Simulation summary

With DD-PBE0 on HSE06 geometries, we obtain for the (N_O–Cuᵢ) defect complex in m-hafnium oxide (charge state -1, total spin 1/2, O site with CN = 4 (avg. O–Hf 2.20 Å), point group ≈ C1) (remark: this charge is never the stable one) a total spin population on the Cu atoms of 0.26 electrons, a total spin population on the Hf atoms of 0.39 electrons, a total spin population on the N atoms of 0.01 electrons and a total spin population on the O atoms of 0.34 electrons.